Computed values

crystal	symmetry	case	functional	result
SiSI2	C2/m	-	optB86b-vdW	D(E) averaged from about 0.2 eV below to about 0.2 eV above E_F 0.443 states/eV per atom
In3Se2S	-	two-dimensional structure, strained +0.5% along both in-plane axes	r2SCAN	mean nearest-neighbour distance 2.605 Å; geometric thickness (center to center of the outermost atoms) 5.377 Å; distance from indium to the closest atom in its first coordination shell 2.543 Å; longest In bond length in the first coordination shell 2.801 Å